An ordered monolayer of the aminosilane C12H29NSi (O-H* + R-SiMe2(NMe2) → O-SiMe2R* + HNMe2, R = octyl) on hydroxylated monoclinic ZrO2(-111) with 4.5 bridging OH per nm² (areal density 2.25 nm⁻², 1-molecule supercell) was studied in r2SCAN+rVV10 on rev-vdW-DF2 geometries (remark: not checked against measurements; includes a rearrangement of the surface), where its energy of reaction per attached molecule starting from the unfunctionalised substrate and the gas (negative if downhill) equals -1.51 eV.
HfO2 (polar orthorhombic Pca2₁) doped with Ba on 6.25% of the cation sublattice and charge-balanced by vacancies on 3.12% of O sites (epitaxially strained to the (111) plane of the polar phase at 0% biaxial strain, in its own lowest-energy orientation, single Hf30Ba2O62 SQS) was studied in HSE06 on r2SCAN+rVV10 geometries (remark: not checked against measurements), where its ΔE_HOMO relative to the polar Pca2_1 film, aligned at the anions equals 0.00 eV and its anion-aligned conduction band edge, with the polar Pca21 film's conduction band edge as zero equals 0.00 eV.
An O atom (bonded to 1 In, 1 Ga and 1 Zn; 3.59 Å from the defect) at interstitial H (charge +1; as a hydroxyl; nearest metals Ga at 2.4 Å, Zn at 2.5 Å, Ga at 2.7 Å, Zn at 2.8 Å and In at 2.9 Å) in amorphous indium gallium zinc oxide with an atomic ratio of In:Ga:Zn = 1:1:2 was studied in HSE06 on r2SCAN geometries (remark: such values missed their lab check; a learned potential made the glass), where its ¹⁷O quadrupole coupling constant (C_Q) equals 5.15 MHz.
A complex of substitutional indium and substitutional tellurium in diamond cubic silicon in Fd-3m, cubic (charge 0, spin 1/2, about C3v symmetry, nucleus: Si with 4 Si at 2.35 to 2.36 Å, 5.75 Å from the atom with the most spin, mean of 3 alike) was studied in HSE06 (remark: the cell is far too small for this state), where its Voronoi atomic spin population ρ equals 0.004 electrons and its s-orbital spin population in the atom's PAW sphere equals 0.002 electrons.